Simulation summary

gaseous Ti(hmds)2(NMe2)Cl, from the crystal with space group P21/c, 8 formula units per primitive cell, hypothetical packing copied from the Zr analogue
functional: rev-vdW-DF2
electric dipole moment: 2.31 D
mean distance between bonded titanium and chlorine atoms: 2.272 Å
mean distance between bonded titanium and nitrogen atoms: 1.919 Å